NbHfO4 [No. 115] | DFT-PBEsol | volume 10.5 Å³ per atom
GeSi2N4 [No. 122], neutral V_{Si} defect, 28-atom cell, from the pure elements | MACE-MPA-0 (machine-learned potential) | formation energy 9.89 eV
WMoTe4 [Pmma] | PBE0@PBE | calculated band gap 1.78 eV
TiSSe, As_{S} defect in a sheet, 25% As | SCAN | work function 6.03 eV
NiAs-type PtSb(10-10) slab [No. 194], 11.0 Å film | DFT-PBE | calculated band gap 0.00 eV; vs expt.: bulk PtSb (B8_1, P63/mmc): band gap = 0 eV (a metal, no gap)
3C-Ag(001) slab, 6.1 Å film | DFT (LDA) (remark: doubtful: it includes the strain energy of another functional's geometry) | surface energy 1.32 J/m²; vs expt.: Ag (Fm-3m): mean surface energy = 1.14 J/m² (crystal-vapour)
P-AuBr, Pb_{Au} defect, under -1.6% of biaxial strain in the (001) plane, 1 in 16 | MS2 (remark: doubtful: the moment doesn't fit the electron count, so bands are partly filled on this k-mesh) | net spin moment of the cell 0.556 μB | largest spin moment on one atom 0.061 μB
SnHf2S6 [No. 12], 2D sheet, 2 layers | optB88-vdW | ionization energy 6.95 eV
CuPt-ordered GaAlAs2 [R3m], (11-20) surface, 10.0 Å film | DFT-HSE06 | electron affinity 4.20 eV
In4S3Te3 [No. 8], 2D sheet, 2 layers | PBE+D3(BJ) | mean distance to the nearest neighbour 2.613 Å | height between the outermost atoms 16.71 Å | mean spacing of the layers 9.556 Å
Al3BP4 [No. 215] | PBE+D3(BJ) | energy of mixing from BP and AlP in the F-43m structure 155.0 meV/atom
half-Heusler BiNiMg(110) slab, 4.4 Å film | DFT-PBE | mean distance to the nearest neighbour 2.538 Å | distance between the film's outermost nuclei 2.420 Å | shortest distance between two atoms 2.488 Å